Computed values

| compound | symmetry | case | method | mean distance to the nearest neighbour [Å] | distance between the film's outermost nuclei [Å] | shortest distance between two atoms [Å] |
|---|---|---|---|---|---|---|
| GaZnNb(100) | No. 129 | 7.3 Å slab | r2SCAN | 2.568 | 6.208 | 2.494 |
| Al3Ni2Pd(110) | No. 123 | 6.2 Å slab | r2SCAN | 2.467 | 4.251 | 2.372 |